Compound & Symmetry & System & Theory & Remark & Result \\
\hline
V$_4$Au$_2$CN & No. 164 & - & GGA-PBEsol & - & mean atomic volume 12.0 Å³/atom \\
Sc$_4$InC$_2$S(11$\bar{2}$0) surface & No. 187 & 6.7 Å thick film & HISS & - & workfunction 3.15 eV \\
Mg3CdZn2S6 & Cm & - & HSE & - & calculated widest band gap in the vicinity of the Fermi level 3.333 eV; calculated HOMO-LUMO energy gap ΔE$_{HL}$ 3.333 eV \\
CaAlAsO(11$\bar{2}$0) surface & No. 186 & 5.8 Å thick film & r2SCAN+D3(BJ) & - & electron affinity 2.73 eV \\
K$_2$ScTlCl$_6$ & No. 146 & point defect Sr$_{\mathrm{K}}$ (site 1 of 2), 1 in every 8 substituted & r²SCAN & - & M$_{tot}$ per cell 1 Bohr magnetons; highest spin magnetic moment among all atomic sites 0.231 Bohr magnetons \\
Ni & Fm-3m & W substituting for Ni, 1 in 27 & MACE-MPA-0 (machine-learned potential) & - & substitution energy -0.27 eV \\
HfTiNi2 & P21/m & (010) surface, 4.0 Å film & GGA-PBEsol & - & average DOS within approximately ±0.2 eV of the Fermi level 1.063 states/eV per atom \\
MgScPt & - & (001) film, about 8 Å thick (on the ordered crystal's own axes), with Ti for the outermost Sc & GGA-PBEsol & - & workfunction 4.04 eV \\
Ti$_5$Ge$_3$ & No. 162 & point defect In$_{\mathrm{Ge}}$, 1 in every 18 substituted & DFT-LDA & - & average DOS within approximately ±0.4 eV of the Fermi level 0.784 states/eV per atom \\
In$_2$Al$_3$P$_2$Sb$_3$ & No. 8 & neutral point defect Va$_{\mathrm{In}}$ (next to 4 P), 30 atoms per supercell & r2SCAN+rVV10 & doubtful: the moment doesn't fit the electron count, so bands are partly filled on this k-mesh & M$_{tot}$ per cell 1.222 Bohr magnetons; highest spin magnetic moment among all atomic sites 0.297 Bohr magnetons \\
Y$_4$Al$_3$FeI$_4$ & No. 8 & - & rev-vdW-DF2 & - & density ρ 4.781 g cm⁻³; mean NN distance 2.845 Å; lattice parameter a 23.77 Å; b 4.188 Å; lattice parameter c 7.326 Å; angle between the a and c axes of the conventional cell 107.8 deg \\
Mg$_3$Cd$_3$Zn$_2$O$_8$ & No. 12 & point defect Al$_{\mathrm{Zn}}$, 1 in every 4 substituted & HSE & - & calculated widest band gap in the vicinity of the Fermi level 2.391 eV; calculated HOMO-LUMO energy gap ΔE$_{HL}$ 0.000 eV \\
TaMoS$_2$Se$_2$ & - & point defect N$_{\mathrm{S}}$ (next to 2 Mo and 1 Ta) in a sheet, 1 in every 12 substituted & r²SCAN & - & lattice parameter a 3.333 Å; b 5.761 Å; out-of-plane distance between the outermost atoms 3.430 Å; avg. dopant–NN distance (3 neighbors) 2.004 Å; ΔA$_{atom}$/A$_{atom}$ -0.843 % \\
AlB2P2As & C2 & - & HSE & - & minimum atomic pair distance r$_{min}$ 1.992 Å \\
Ti$_5$Se$_4$ & No. 87 & point defect Ir$_{\mathrm{Ti}}$ (12-fold site), 1 in every 15 substituted & GGA-PBEsol & - & substitution energy 0.85 eV \\
UMn$_4$P$_2$(0 0 1) surface & No. 136 & 3.6 Å thick film & r²SCAN & doubtful: it includes the strain energy of another functional's geometry & specific surface energy 2.05 J m⁻² \\
Ac$_2$CoCuO$_6$ & No. 12 & neutral point defect Va$_{\mathrm{Co}}$, 40 atoms per supercell & GGA-PBEsol & - & average DOS within approximately ±0.4 eV of the Fermi level 0.514 states/eV per atom; spin polarization near the Fermi level -54.26 %; highest spin magnetic moment among all atomic sites 1.282 Bohr magnetons \\
Mg$_4$PdAl & No. 97 & - & MACE-MPA-0 (machine-learned potential) & - & lowest optical-branch frequency at the BZ center (negative for an imaginary mode) 105.6 cm^-1 \\
K$_5$PdO$_2$Br & No. 123 & neutral point defect Br$_{\mathrm{Pd}}$, 36 atoms per supercell & GGA-PBEsol & - & M$_{tot}$ per cell 0.962 Bohr magnetons; highest spin magnetic moment among all atomic sites 0.013 Bohr magnetons \\
Tl$_2$HgSiTe$_4$ & No. 121 & neutral point defect Va$_{\mathrm{Si}}$, pure-element reservoirs, 32-atom supercell & r²SCAN & - & formation energy E$_f$ 1.96 eV \\
Pb$_4$Cd$_2$Te$_5$Se & No. 12 & - & GGA-PBEsol & - & mean atomic volume 30.5 Å³/atom \\
YB4 & P4/mbm & La substituting for Y, 1 in 8 & r2SCAN+SOC & - & average DOS within approximately ±0.4 eV of the Fermi level 0.115 states/eV per atom \\
B2 RuAl & Pm-3m & Pb substituting for Ru, 1 in 16 & MS1 & - & average DOS within approximately ±0.4 eV of the Fermi level 0.588 states/eV per atom \\
Ba$_2$In$_6$Sn & No. 164 & - & SG4 & - & average DOS within approximately ±0.2 eV of the Fermi level 0.559 states/eV per atom \\
molybdic anhydride-II & - & point defect Bi$_{\mathrm{Mo}}$, 1 in every 8 substituted & r2SCAN+rVV10 & - & M$_{tot}$ per cell 1 Bohr magnetons; highest spin magnetic moment among all atomic sites 0.881 Bohr magnetons \\
In3Ga4P5As2 & R3m & Si substituting for Ga (site 3 of 4), 1 in 12 & HSE & doubtful: it includes the strain energy of another functional's geometry & substitution energy 1.81 eV \\
YGa4Al & Pmma & neutral Ga vacancy (next to 4 Al, 6 Ga and 2 Y), 48-atom cell, from the pure elements & r²SCAN & doubtful: it includes the strain energy of another functional's geometry & formation energy E$_f$ 0.07 eV \\
MoIr$_6$Rh & No. 187 & neutral point defect Rh$_{\mathrm{Ir}}$ (site 1 of 2), pure-element reservoirs, 24-atom supercell & r²SCAN & - & formation energy E$_f$ -0.04 eV \\
AgCu$_2$PSe$_4$(1 0 0) surface & No. 121 & 14.3 Å thick film & r²SCAN & - & specific surface energy 0.43 J m⁻² \\
Y$_3$Pt$_2$Ni(0 0 1) surface & No. 11 & 10.5 Å thick film & r²SCAN & - & specific surface energy 1.41 J m⁻² \\
SrZn$_2$ & No. 194 & point defect Cd$_{\mathrm{Zn}}$ (6-fold site), 1 in every 24 substituted & HSE & - & average DOS within approximately ±0.4 eV of the Fermi level 0.453 states/eV per atom \\
Cd$_6$STe$_5$ & No. 156 & point defect Ag$_{\mathrm{Cd}}$ (site 4 of 6), 1 in every 18 substituted & HSE & doubtful: it includes the strain energy of another functional's geometry & substitution energy 1.54 eV \\